Calculated properties

r²SCAN run on MnV2TeO7 in P-1 finished: shear modulus = 37 GPa, elastic modulus = 94 GPa
r²SCAN run on Ca4Zr3V8TcO32 in Fmm2 (remark: the magnetic order is undecided) finished: magnetization M = 0.06 μB/atom
r²SCAN run on NaPrMo2O8 in I-4 finished: compression modulus = 76 GPa
r2SCAN+rVV10 run on AgCrP2Se6 in C2/c finished: mean atomic volume = 23.3 Å³/atom